Cu$_{2}$NiPt (space group Pmm2), (110) facet, 8.5 Å thin film
functional: PBEsol
density of states within about 0.2 eV of the Fermi level: 1.105 states/eV per atom

In$_{2}$Sc$_{3}$YN$_{6}$ (space group C2/m)
functional: PET-OMat-S (machine-learned potential)
remark: without LO-TO splitting
highest zone-center phonon: 583 cm⁻¹

Zr$_{4}$Hf$_{2}$C$_{3}$N$_{3}$ (space group C2/m)
functional: MACE-MPA-0 (machine-learned potential)
bulk modulus: 240 GPa

FeB (iron monoboride) (space group Pnma), (001) facet, 5.9 Å thin film
functional: PBE
work function: 4.72 eV
experiment: FeB (Pnma): work function 3.6 eV